First-principles data

* VMo (space group Pm-3m): HSE06 (remark: doubtful: it includes the strain energy of another functional's geometry) E_f -0.14 eV atom⁻¹
* (010)-oriented KHg2AlS4 surface (space group I222), 11.2 Å thick: r²SCAN electron affinity 4.20 eV
* Au3Ag3Ga (space group P63/m), (10-10) surface, 13.1 Å film: r²SCAN work function φ 4.59 eV
* LaYIr2P2O2 (space group P4mm), substitutional Se impurity at the P site (site 1 of 2), 1 out of 8: PET-MAD-S 1.6 (machine-learned potential) substitution energy 1.24 eV
* CaYSe2 (space group P4/mmm), substitutional Zr impurity at the Ca site, 1 out of 8: HSE12s mean density of states in a window of roughly ±0.4 eV centred on EF 0.292 states/eV per atom
* (100)-oriented orthorhombic CrB surface, 8.7 Å thick: HISS mean density of states in a window of roughly ±0.2 eV centred on EF 0.424 states/eV per atom
* Zr3Nb2N5 (space group C2/m), (110) surface, 12.0 Å film: PBEsol surface formation energy 2.55 J m⁻²
* Ca3PtZn3 (space group P-1), Fe substituting for Pt, 1 in 4: PET-OMat-S (machine-learned potential) substitution energy 2.93 eV
* ZnSiO3 (space group Pnma), neutral Si-site vacancy, 40-atom simulation cell: r²SCAN (remark: doubtful: the moment doesn't fit the electron count, so bands are partly filled on this k-mesh) net magnetic moment of the simulation cell (spin only) 3.736 Bohr magnetons, largest on-site spin moment 0.234 Bohr magnetons
* (100)-oriented Pt5Sn surface (space group C2/m), 8.3 Å thick: HISS work function φ 5.12 eV
* ThSi2-type YSi2, substitutional Ca impurity at the Y site, 1 out of 10: N12 mean density of states in a window of roughly ±0.4 eV centred on EF 0.429 states/eV per atom
* In5GaTeSe5 (space group Cm), sheet, 2 monolayers: TASK (remark: doubtful) ionisation energy 5.72 eV